First-principles data

Task: estimate the RPBE//r²SCAN+rVV10 result for the ligand transfer F* + SiCl2(CH3)2 → Cl* + SiFCl(CH3)2, which hands Cl to a top Pb atom (originally bonded to 7 F) on (111) face of β-PbF<sub>2</sub> (1.35 nm² surface cell) (remark: r2SCAN+rVV10 missed its lab check on barriers; a barrierless path may exist; a lower path may exist).
Answer: activation barrier (from the start of the path) 0.52 eV and transition-state energy (relative to the separated reactants) 1.00 eV

Q: What does ωB97M-V//r²SCAN+rVV10 give for the reaction O-H* + WF6 → O-WF5* + HF (first ligand exchange) on a-Al<sub>2</sub>O<sub>3</sub> surface, OH coverage 7.2 nm⁻² (1.11 nm² surface cell) (remark: r2SCAN+rVV10 missed its lab check on barriers; one patch of a glass that a learned potential made; other bonds change too)?
A: The activation barrier (from the adsorbed state) is 0.41 eV, the transition-state energy (relative to the separated reactants) is -1.01 eV, the reverse barrier (from the adsorbed products) is 0.44 eV and the overall barrier (largest rise from any state to a later one, desorption included) is 0.53 eV.

Task: estimate the RPBE//r²SCAN+rVV10 result for the etch step (*N)2(*NH)SiF + HF(g) + HF(g) → (*N)2SiF2 + *NH2 + HF(g) (HF breaking the Si-N back bond (to *NH), with a second HF as the proton's relay) on amorphous Si<sub>3</sub>N<sub>4</sub> functionalized with NH<sub>2</sub> (4.3/nm²) and NH (4.3/nm²) (1.16 nm² slab cell, reaction at the Si with starting bonds of 1.61 Å to F and 1.70, 1.78 and 1.82 Å to N, of which the 1.70 Å one is cleaved) (remark: r2SCAN+rVV10 missed its lab check on barriers; a higher saddle may lie on the way; a proton is already shared or passed in the adsorbed state; its edge-sharing tetrahedra may be unusually reactive; one patch of a glass that a learned potential made; one site of one small amorphous model; the path runs on past a lower adduct; the saddle covers only a later part of the step; the surface is metastable, as it has a lower form).
Answer: activation barrier (from the adsorbed state) 2.52 eV and overall barrier (largest rise from any state to a later one, desorption included) 2.77 eV

Task: estimate the ωB97M-V//r²SCAN+rVV10 result for the ligand transfer F* + SnCl4 → Cl* + SnFCl3, which hands Cl to a top Li atom (originally bonded to 5 F) on LiF(100) (1.18 nm² cell) (remark: r2SCAN+rVV10 missed its lab check on barriers; no saddle was found).
Answer: activation barrier (from the adsorbed state) 1.10 eV and overall barrier (largest rise from any state to a later one, desorption included) 1.10 eV